Mo4ZrN4 (I4/m, No. 87) was studied in HSEsol, where its calculated band gap equals 0.00 eV. ordered Mg0.25Zn0.75Se0.5Te0.5 (P3m1, No. 156) was studied in evGW@r²SCAN, where its calculated band gap equals 2.29 eV. ordered Mg0.75Zn0.25O (Pmmm, No. 47) was studied in TASK, where its calculated band gap equals 4.92 eV. W5MoN6 (P-62m, No. 189) was studied in BEEF-vdW, where its calculated band gap equals 0.00 eV. Within LAK, ZrRu2Si (Fm-3m, No. 225) (with the lattice vectors of TiRu2Si) is found to have a calculated band gap of 0.62 eV. YTi2TaO8 (I-4m2) was studied in DFT-LDA, where its calculated band gap equals 2.64 eV. Ba3GeS5 (P-43m, No. 215) was studied in GGA-PBEsol, where its calculated band gap equals 2.37 eV. Experimentally, Ba3GeS5 (orthorhombic, Pnma) has a band gap of 3.0 eV (single crystal). MgPb2I6 (C2/m, No. 12) (-1.5% [010] uniaxial strain) was studied in PBEsol+D3(BJ), where its calculated band gap equals 2.35 eV. Within r²SCAN, double perovskite MgLa2GeO6 is found to have a calculated band gap of 4.88 eV. Within evGW0@r²SCAN, InAlBP3 (Cm) (on the lattice of InAlBAs3) is found to have a calculated band gap of 1.53 eV. Within HSE, ordered Mg0.75Cd0.125Zn0.125Se (P4/mmm, No. 123) is found to have a calculated band gap of 0.40 eV. Within r²SCAN+SOC, Nb3WMo6 (Amm2) is found to have a calculated band gap of 0.00 eV.